First-principles data

| Formula | Space group | Case | Method | Remark | Result |
|---|---|---|---|---|---|
| C28H16N2 | C2/c | +2.4% shear deformation between [010] and [001] | r²SCAN+D3(BJ)-ATM | - | E(ε) − E(0) 0.036 meV atom⁻¹; shearing stress (τ) 0.039 GPa |
| BaTiSn2O6 | P4mm | - | OFR2 | doubtful: it relaxed to a cell whose proportions differ from the given one's by over 8% | heat of formation -2.3 eV/atom |
| CrInTe4 | P2/m | -1.5% uniaxial deformation along [010] | PBEsol | - | maximum distance from Te to its first-shell neighbors 3.114 Å; average transverse strain 0.445 % |
| Zr3PtS6Se2 | P3m1 | -3% (0001) biaxial strain | rev-vdW-DF2 | doubtful: the gap is so narrow that the bands may be crossed or inverted | calculated VBM–CBM gap 0.0 eV |